Computed values

Calculations on P63/mmc NbSe2(0001) on Pnma CuSbS2(001) with r2SCAN+rVV10 with HSE06 band edges (remark: this method failed a lab check: a barrier's change between two metals on one substrate) yield an n-type barrier height of 0.95 eV and a p-type barrier height of 0.69 eV. With r2SCAN with HSE06 band edges, we obtain for TaPd3 in contact with CdZnTe2(001) (remark: this method failed its lab check) an n-type barrier height of 0.89 eV and a p-type barrier height of 0.59 eV. Calculations on NbIr3 in contact with Ga2AsP(001) with r2SCAN with HSE06 band edges (remark: this method failed its lab check) yield an n-type barrier height of 1.00 eV and a p-type barrier height of 0.81 eV. Calculations on PtSn in contact with AlGaN2(000-1) with r2SCAN with HSE06 band edges (remark: this method failed its lab check) yield an n-type barrier height of 2.55 eV and a p-type barrier height of 1.64 eV.